crystal  space group  system  theory  result
HfPN3  C2/c  at T = 600 K  r2SCAN meta-GGA  lattice thermal conductivity (k_L) 4.4 W/m-K; lattice thermal conductivity without isotope scattering 4.4 W/m-K; lattice thermal conductivity at a grain size of 100 nm 3.4 W/m-K; lattice thermal diffusivity 1.3 mm²/s; isochoric volumetric heat capacity 3.29 MJ/(m³ K); heat-capacity-weighted relative anharmonic linewidth (% of phonon frequency) 2.7
CaLa2HfO6  P21/c  at T = 300 K  r2SCAN meta-GGA  lattice thermal conductivity (k_L) 2.3 W/m-K; lattice thermal conductivity without isotope scattering 2.3 W/m-K; lattice thermal conductivity at a grain size of 100 nm 1.7 W/m-K; lattice thermal diffusivity 0.97 mm²/s; isochoric volumetric heat capacity 2.37 MJ/(m³ K); heat-capacity-weighted relative anharmonic linewidth (% of phonon frequency) 4.3
BaSrNF  R3m  at 300 K  r2SCAN meta-GGA  κ_L along a 3.5 W/m-K; b-axis lattice thermal conductivity 3.5 W/m-K; lattice thermal conductivity along [001] 1.6 W/m-K
Ba2MgSe3  Pnma  at T = 600 K  r2SCAN+rVV10  κ_L along a 0.86 W/m-K; b-axis lattice thermal conductivity 1.3 W/m-K; lattice thermal conductivity along [001] 0.70 W/m-K